Calculated properties

rhombohedral chromic bromide, isolated sheet, N = 2 layers; LDA+U; largest on-site spin moment: 3.022 μ_B